| Formula | Symmetry | System | Method | Remark | Result |
|---|---|---|---|---|---|
| uncovered (111) face of copper | - | C atom (bonded to 3 H and N; one of 8 alike) of intact adsorbed Sn(NMe2)4, coverage 0.67 per nm² | PBEsol ΔSCF on r2SCAN+rVV10 geometries | not checked against measurements; partly dissociated, with a bond stretched by over 18%; at best metastable, as a reacted form is lower; a charge-transfer final state, so the main line may lie higher | vacuum-referenced C 1s binding-energy shift (using the adsorbate-free surface work function) relative to C bonded to 3 H and N in gaseous Sn(NMe2)4 -0.84 eV |
| the gas-phase oxygen transfer MoCp(CO)(NO) + N2O → MoOCp(CO)(NO) + N2 | - | - | ωB97M-V//ωB97X-D3(BJ) (ωB97X-V for some structures) | this method missed its lab check on activation energies; a far lower saddle may exist | singlet TS enthalpy relative to isolated reactants (T = 298 K) -4.3 kJ/mol |
| monoclinic ZrO₂ | - | gallium–fluorine defect pair (Ga_Zr–Fᵢ), charge -2, on the O site with 3 Zr at 2.05 to 2.16 Å | r²SCAN | - | Bader charge on a single O atom at 1.6 Å from the defect centre -1.28 e; Bader charge on a single Zr atom at 2.0 Å from the defect centre 2.67 e; Bader charge on a single O atom at 2.0 Å from the defect centre -1.35 e; Bader charge on a single Zr atom at 2.1 Å from the defect centre 2.67 e; Bader charge on a single O atom at 2.2 Å from the defect centre -1.30 e; Bader charge on a single O atom at 2.6 Å from the defect centre -1.28 e |
| ordered Mg₀.₅Zn₀.₅O | Pmc2₁, no. 26 | iridium atom occupying a magnesium lattice site (IrMg), an ordered alloy | DD-RSH-CAM | spin-orbit coupling matters here, and is left out; less sure for a partly filled d or f shell; the host's gap may be too wide | (3+/2+) thermodynamic transition level above the valence band edge 2.17 eV; (3+/2+) thermodynamic transition level below the conduction band edge 3.56 eV; (2+/+) thermodynamic transition level above the valence band edge 2.72 eV; (2+/+) thermodynamic transition level below the conduction band edge 3.01 eV; (+/0) thermodynamic transition level above the valence band edge 3.58 eV; (+/0) thermodynamic transition level below the conduction band edge 2.16 eV |